Calculated properties

## cubic AlOs (Pm-3m, #221), manganese substituting for osmium, element-rich limits at μi = μi(pure element) or where a vacancy formation energy reaches zero, other compounds neglected
optB86b-vdW on r²SCAN geometries results
remark: not checked against measurements
dissolution energy of Mn from bulk Mn (Os-rich): 0.11 eV
dissolution energy of Mn from bulk Mn (Al-rich): -0.62 eV

## alpha-Al2O3 (R-3c, #167), pair made of carbon substituting for aluminum and germanium substituting for aluminum, charge +1, spin 1/2, about C3 symmetry, nucleus: Al with 6 O at 1.82 to 2.16 Å, 2.99 Å from the atom with the most spin, mean of 3 alike
DD-PBE0 on HSE06 geometries results
remark: the isotropic part lacks core polarization
²⁷Al isotropic hyperfine coupling constant: 5.31 MHz
b(²⁷Al) = (A∥ − A_iso)/2: 1.14 MHz

## a W vacancy near the interface of amorphous Al2O3 on monolayer WSe2, 3.2 Å into the monolayer WSe2 from interface 2, at a site bonded to 6 Se, Fermi level at the VBM of monolayer WSe2, against bcc W
r²SCAN+rVV10 results
remark: one site in one model; the carrier is trapped on other atoms nearby; not checked against measurements
defect formation energy in charge state -1: 5.78 eV
defect formation energy in charge state -2: 6.65 eV

## (V_O + 2F) defect near the interface of amorphous Al2O3 with a MoS2 monolayer, 1.5 Å into the a-Al2O3 from interface 1
r²SCAN+rVV10 results
remark: one site in one model; includes a wider rearrangement of the stack; a lower structure may be missing; not checked against measurements
binding energy (positive if bound) relative to 2 separate atoms of interstitial F 5.2 Å into the amorphous Al2O3 (Fermi level at the VBM of monolayer MoS2): 0.73 eV
binding energy (positive if bound) relative to 2 separate atoms of interstitial F 5.2 Å into the amorphous Al2O3 (Fermi level at mid-gap of monolayer MoS2): 0.73 eV
binding energy (positive if bound) relative to 2 separate atoms of interstitial F 5.2 Å into the amorphous Al2O3 (Fermi level at the CBM of monolayer MoS2): 0.73 eV

## CO adsorbed on AlN(10-10) carrying a single OH on every top-layer Al and a single H on every top-layer N, non-dissociative adsorption, θ = 1.08 nm⁻²
r²SCAN+rVV10 results
remark: the surface is metastable, as it has a lower form
net atoms-in-molecules (Bader) charge on the adsorbate: -0.01 e
E_vac(after adsorption) − E_vac(before adsorption): 0.01 eV

## cubic AlGa3P4 (P-43m, #215), cerium substituting for aluminum, alloy with ordered site occupancies
r²SCAN with HSE06 band edges results
remark: such peaks were too low in GaN; not checked against measurements
PL band maximum ħω_max for radiative capture of a CBM electron in charge state +1: 1.49 eV

## wurtzite GaN, pair made of calcium substituting for gallium and phosphorus substituting for nitrogen, N↑ − N↓ equivalent to 0 μB at q = +1 and 1 μB at q = 0, higher-lying local minimum at q = +1
HSE06 hybrid DFT results
remark: it has rearranged away from the named sites; one vibration describes it poorly; such values missed their lab check
ħΩ (charge +1, +1/0 configuration coordinate): 34 meV
HR factor, q = 0, starting at the q = +1 geometry: 100
ħΩ (charge 0, +1/0 configuration coordinate): 25 meV

## amorphous SiO2 with 4.1 F/nm², ligand transfer F* + HI → I* + HF, which hands I to a top Si atom (originally bonded to 3 O and 1 F), 1.45 nm² slab cell
r²SCAN+rVV10 results
remark: one patch of a glass that a learned potential made; the surface is metastable, as it has a lower form
length of the I–Si bond formed in the reaction, in the product geometry: 2.40 Å

## amorphous indium-zinc oxide (5:1 In:Zn), O atom (bonded to 3 In and 1 Zn; 2.68 Å from the defect) at interstitial H (charge +1; as a hydroxyl; nearest metals Zn at 2.5 Å, In at 2.6 Å, In at 2.7 Å, In at 2.9 Å and In at 3.1 Å)
r2SCAN meta-GGA results
remark: not checked against measurements; a learned potential made the glass; without the cell's charged background, about 0.2 eV higher per unit of positive charge; with the core hole its sign may differ
initial-state ΔBE(O 1s) vs. the O mean in the defect-free film: 0.12 eV
initial-state O 1s core-level shift (CLS) from the same atom's binding energy in the pristine structure: 0.00 eV

## polar orthorhombic HfO2 (space group Pca2_1) with 6.25% of the cations replaced by Sc and 6.25% by V, zero stress, single Hf28Sc2V2O64 SQS, lowest-energy unconstrained switching path found, 32 f.u. reversed
r²SCAN+rVV10 results
remark: not checked against measurements
energy barrier for polarization reversal: 27.9 meV per formula unit

## reaction of ZrF4 with SiH2Cl2 to form Zr(SiHCl2)F3 and HF in the gas phase
ωB97X-D3(BJ) results
entropy of activation at 298 K with respect to the free reactants (singlet channel, 1 bar standard state): -149.5 J/(mol K)
zero-point energy correction to the activation enthalpy from separated reactants (singlet pathway): -0.9 kJ mol⁻¹

## clean GaP(001)-(2×4), heterodimer-terminated, reaction Sb(CH3)3(g) → Sb(CH3)2* + CH3* (dissociative adsorption; Sb(CH3)2 goes to the P atom and CH3 to the Ga atom) at the two atoms of one dimer (bare Ga and bare P), A_cell = 2.36 nm²
r²SCAN+rVV10 results
TS bond length of the new Sb-P bond: 2.74 Å
TS bond length of the new C-Ga bond: 2.78 Å
saddle-point distance R(Sb···C) of the bond broken in the reaction: 2.41 Å

## rock-salt BaO with 2 Mg for Ba in 16 formula units, one quasi-random cell, stress-free, space group Cm, pseudocubic axes a ≤ b ≤ c, single domain at 0 K and fixed strain
DFT (PBEsol) results
remark: the same calculation in r2SCAN+rVV10 missed its lab check; the cell is polar, so this may be a frozen ferroelectric's response
minimum eigenvalue of the total (electronic + ionic) dielectric tensor: 32.6
intermediate principal static relative permittivity: 32.7
static dielectric constant εs (largest principal component): 35.4

## amorphous In-Ga oxide (In:Ga = 1:2), O atom (bonded to 1 In and 2 Ga; 3.95 Å from the defect) at interstitial H (charge -1; as a hydroxyl; nearest metals In at 2.5 Å, In at 2.5 Å, In at 2.5 Å, Ga at 2.9 Å and Ga at 3.1 Å)
r2SCAN meta-GGA results
remark: such values missed their lab check; a learned potential made the glass; metals trap two of the electrons, and in HSE06 such forms are almost never as stable as charge +1; includes a lasting rearrangement of the glass
oxygen-17 quadrupolar coupling C_Q: 4.16 MHz
EFG asymmetry parameter η: 0.89

## clean TiN(100) surface, ordered monolayer of the thiol C12H23F3S (R-SH → RS* + ½ H2, R = 12,12,12-trifluorododecyl), areal density 3.2 nm⁻², 2-molecule supercell
rev-vdW-DF2 results
remark: this kind of calculation missed its lab check; such tilts were far too large
mean polar angle of the tail axes w.r.t. the surface normal: 55 deg

## gaseous OsI4, name: osmium tetraiodide
G0W0@ωB97X-D3(BJ)//ωB97X-D3(BJ) results
remark: not checked against measurements
ionisation energy of occupied level 1, counted from the highest, degenerate levels grouped: 8.0 eV
ionisation energy of occupied level 2, counted from the highest, degenerate levels grouped: 9.6 eV
ionisation energy of occupied level 3, counted from the highest, degenerate levels grouped: 10.8 eV
ionisation energy of occupied level 4, counted from the highest, degenerate levels grouped: 11.9 eV
ionisation energy of occupied level 5, counted from the highest, degenerate levels grouped: 12.0 eV
ionisation energy of occupied level 6, counted from the highest, degenerate levels grouped: 12.8 eV

## WSi2 (I4/mmm), 0.2 at.% excess Si
PBEsol + transition-state theory with r²SCAN vibrations results
remark: the same calculation in r2SCAN missed its lab check on diffusion in compounds; a lower path may exist; may not be converged with the cell's size
Arrhenius activation energy of the basal-plane mass-transport diffusion coefficient of W (not the tracer coefficient) at 300 °C: 5.12 eV
log10 of the mass-transport (not tracer) diffusion coefficient of W in cm²/s at 100 °C in the basal plane: -72.4
log10 of the mass-transport (not tracer) diffusion coefficient of W in cm²/s at 300 °C in the basal plane: -48.2
log10 of the mass-transport (not tracer) diffusion coefficient of W in cm²/s at 400 °C in the basal plane: -41.6

## the gas-phase protolysis MoO2Cl2 + CH3CH2OH → MoO2(CH3CH2O)Cl + HCl
ωB97X-D3(BJ) results
length of the new molybdenum–oxygen bond in the first reaction product: 1.84 Å
MBO of the newly formed Mo–O bond in product 1: 0.96
q_Mo (Hirshfeld, product 1): 0.93 e
interatomic distance R(H-Cl) of the newly created bond in the second product: 1.28 Å
Mayer's bond order for the new hydrogen-chlorine bond in the second-listed product: 0.99

## HCO on the (211) surface of iridium precovered with 9.1 CO species per nm², slab cell with a surface area of 1.09 nm²
rev-vdW-DF2 results
remark: this method missed its lab check on clean surfaces
reaction energy to form it from the gases CH4, H2O and H2: 1.52 eV
adsorption energy relative to that on the clean surface (positive = destabilized): 0.87 eV

## clean Ta-terminated θ-TaN(0001), ordered monolayer of the phosphonic acid C12H27O3P (R-PO(OH)2 → RPO3H* + ½ H2, R = dodecyl), areal density 3.84 nm⁻², 2-molecule supercell
rev-vdW-DF2 results
remark: this kind of calculation missed its lab check; such tilts were far too large; a head's P has sunk onto the metal, so it's no plain phosphonate; a packing with broken molecules is lower, so the layer may not last; a proton has passed between the heads, so the equation gives their average form
mean polar angle of the tail axes w.r.t. the surface normal: 46.5 deg

## SiH3Cl(a) → SiH3(a) + Cl(a) on Si-terminated t-MoSi2(112) predosed to a coverage of 6.5 Br atoms/nm², slab cell with a surface area of 1.24 nm²
harmonic transition-state theory on r²SCAN+rVV10//rev-vdW-DF2 results
remark: the same calculation in rev-vdW-DF2 missed its lab check on clean surfaces' barriers; the layer has a lower arrangement that the search missed; the barrier may be too high, as the path starts above the reactants' lowest state; the surface itself rearranges; the layer rearranges into a higher form than its reference, and a lower one may exist
log10(sr) at 300 °C, with sr the reactive sticking coefficient without blocking by the layer: -20.0

## (2×1) dimer reconstruction of silicon (100) bearing one chemisorbed hydrogen atom on each dimer atom, reaction Si-H* + AlMe3 → Si-Me* + AlHMe2 (ligand's swap with surface hydrogen), A_cell = 1.18 nm²
HSE06-D3(BJ)//r²SCAN+rVV10 results
remark: its k-points omit Γ, so the gap may be too wide
theoretical electronic gap of the thin slab model with its surface states prior to the reaction step: 2.12 eV
E_HOMO (slab, vs. vacuum, before reaction): -5.50 eV
lowest unoccupied energy level of the starting slab with respect to vacuum: -3.38 eV
theoretical electronic gap of the thin slab model with its surface states in the TS structure: 2.09 eV
theoretical gap between the highest occupied and lowest unoccupied levels of the reacted thin slab (surface states included, any gaseous product removed): 2.11 eV
ε_HOMO of the product slab relative to the vacuum level after removal of any volatile product: -5.34 eV

## the gas-phase ligand exchange InCl3 + SiF4 → InCl2F + SiClF3
ωB97M-V//ωB97X-D3(BJ) results
remark: not checked against measurements; the saddle lies below the separated products; part of the path wasn't followed, so the barrier may be higher
H(TS) − ΣH(isolated reactants) at 298 K for the singlet path: 54.7 kJ mol⁻¹

## bare bixbyite In2O3(111), Zr atom (in Cl3Zr; bonded to 3 Cl, and to 3 O of the surface) of reacted ZrCl4 (split into Cl3Zr (on In and O) and Cl (on In)), coverage 0.56 per nm²
PBEsol ΔSCF on r²SCAN+rVV10 geometries results
remark: not checked against measurements; other products may be lower; less sure for a transition metal in a compound
shift in Zr 3d5/2 core ionisation energy relative to zirconium attached to 4 Cl in ZrCl4 gas: -1.93 eV